{"compound": "face-centered cubic metallic lithium", "method": "PBE+D3(BJ)", "K_0 [GPa]": 16, "expt.": "Li (Im-3m): bulk modulus = 11.556 GPa (isothermal, piston-cylinder compression)"}
{"compound": "ordered Ge0.75Si0.25O2", "space_group": "C2/m", "system": "uniaxial [001] strain of +2%", "method": "LAK", "m_e* [m_0]": 0.31}
{"compound": "CoNi3", "space_group": "R-3m", "method": "GGA-PBEsol", "volume [Å^3/atom]": 10.4}
{"compound": "TiSnS4", "system": "2D sheet, constrained to the ZrSnS4 lattice", "method": "rev-vdW-DF2", "conduction band minimum below the vacuum level [eV]": 6.54}
{"compound": "tin(IV) sulfide", "space_group": "I-42d", "system": "(001) biaxial strain, ε = +1.2%", "method": "GGA-PBE", "E_strain [meV/atom]": 0.234, "half-trace of the in-plane stress tensor (compression negative) [GPa]": 0.102}
{"compound": "ordered Cd0.5Hg0.5Te", "space_group": "P-4m2", "method": "GGA-PBE", "volume [Å^3/atom]": 36.5}
{"compound": "InGaO3", "space_group": "P63/mmc", "method": "GGA-PBE", "lowest optical-branch frequency at the BZ center (negative for an imaginary mode) [cm⁻¹]": 80.55, "mean high-frequency relative permittivity": 4.653, "long-wavelength index of refraction (isotropic average)": 2.157}
{"compound": "MnZnS2", "space_group": "Cm", "method": "PW91", "remark": "doubtful: it includes the strain energy of another functional's geometry", "E_form [eV per atom]": -0.87}